Calculated properties

Calculations on SrAu3Ag2 in P6/mmm with DFT-r2SCAN yield a cell volume per atom of 21.3 Å^3/atom.